DFT results

crystal & space group & case & theory & remark & result \\
\hline
tetragonal CoCu8 & I4/mmm, no. 139 & - & MACE-MPA-0 (machine-learned potential) & - & minimum optical phonon frequency ω_min at the Γ point (imaginary modes negative) 134.3 cm^-1 \\
tetragonal ScTiAg4Al2 & P4/mmm, no. 123 & - & DFT-PBEsol & - & minimum optical phonon frequency ω_min at the Γ point (imaginary modes negative) 42.26 cm^-1; e-ph resistivity at room temperature (I ∥ ab) 20.65 μΩ·cm; 300 K lattice-scattering resistivity along c 21.70 μΩ·cm; electron-phonon coupling strength λ 0.253; electron mean free path at room temperature 8.980 nm \\
Cd2Hg3S3Se2 & Imm2 & -1.2% biaxial strain in the (001) plane & DFT (r2SCAN) & - & minimum optical phonon frequency ω_min at the Γ point (imaginary modes negative) 17.02 cm^-1 \\
trigonal Mg3Hg3S4Se2 & P3m1, no. 156 & - & DFT (r2SCAN) & - & minimum optical phonon frequency ω_min at the Γ point (imaginary modes negative) 16.58 cm^-1 \\
ZnWO4 & C2/c & - & rVV10 & - & minimum optical phonon frequency ω_min at the Γ point (imaginary modes negative) 63.16 cm^-1 \\
monoclinic Cd2Ge2AsP3 & C2, no. 5 & +2% uniaxial strain along [100], other dimensions held & PET-OMat-S (machine-learned potential) & - & minimum optical phonon frequency ω_min at the Γ point (imaginary modes negative) 57.27 cm^-1 \\
orthorhombic TiAgAl & Immm, no. 71 & - & PET-OMAD-S (machine-learned potential) & - & minimum optical phonon frequency ω_min at the Γ point (imaginary modes negative) 63.74 cm^-1 \\
γ-TiAl & P4/mmm, no. 123 & +2.4% shear strain between [001] and [110] & hybrid DFT (HSE06) & - & minimum optical phonon frequency ω_min at the Γ point (imaginary modes negative) 269.6 cm^-1 \\
cubic ScZrRuCo & F-43m, no. 216 & - & PET-OMat-S (machine-learned potential) & - & minimum optical phonon frequency ω_min at the Γ point (imaginary modes negative) 171.3 cm^-1 \\
tetragonal YOs2GeAs & I4mm, no. 107 & - & HSE03 & - & minimum optical phonon frequency ω_min at the Γ point (imaginary modes negative) 113.8 cm^-1 \\
monoclinic MgIn2 & C2/c, no. 15 & - & DFT (r2SCAN) & doubtful & minimum optical phonon frequency ω_min at the Γ point (imaginary modes negative) 26.70 cm^-1 \\
BaMgGa3 & I-4m2 & - & hybrid DFT (HSE06) & - & minimum optical phonon frequency ω_min at the Γ point (imaginary modes negative) 82.09 cm^-1 \\